First-principles data

monoclinic ZrO2, O-site Cl neighboring Zr-site Si (Cl(O)–Si(Zr)), charge 0, spin 1/2, on the O site with 3 Zr at a mean 2.09 Å, about C1 symmetry, nucleus: Zr with 7 O at 2.05 to 2.32 Å, 5.65 Å from the atom with the most spin | r²SCAN on HSE06 geometries (remark: hardly checked against measurements for such a metal; this charge is never the stable one; the orbital term is left out, and may be large; the isotropic part lacks core polarization; in a test radical the isotropic part was over 25% off the all-electron value) | ⁹¹Zr anisotropic hyperfine coupling constant b (A∥ = a + 2b) 0.47 MHz